## low-density amorphous structure of InGaZnO4 at 5.53 grams per cubic centimetre, Ga atom (bonded to 5 O at 1.84 to 2.26 Å), defect-free, melt-quenched sample 8
LAK on r²SCAN geometries results
remark: such values missed their lab check; a learned potential made the glass
C_Q (e²qQ/h) of ⁷¹Ga: -14.4 MHz